DFT results

Task: estimate the DFT-PBE result for Ru₃Al₂Zr in P3̄m1.
Answer: mean atomic volume 15.0 Å³ per atom